Computed values

When an oxygen interstitial in stibioclaudetite (SbAsO3) (defect formation energy minimized over growth conditions) is calculated with r2SCAN+rVV10 with HSE06 band edges, the formation energy with Fermi level in mid gap is 0.99 eV.

When a dilute P solute in Co2Ge (Pnma) is calculated with DFT (r2SCAN) (remark: it replaces Ge), the heat of solution at saturation is 0.21 eV and the change of volume is -3.2 Å³ per solute atom.